Computed values

crystal	system	functional	remark	smallest bond length between B of the adsorbate and Ir of the surface [Å]	smallest bond length between H of the adsorbate and Ir of the surface [Å]	intra-adsorbate B–H bond length [Å]
BH2 adsorbed on Ir(211) with an F precoverage of 12.8 nm⁻²	1.09 nm² cell	rev-vdW-DF2	a bond is so stretched that an adsorbate may be little more than its pieces; the layer rearranges into a higher form than its reference, and a lower one may exist	2.11	1.66	1.20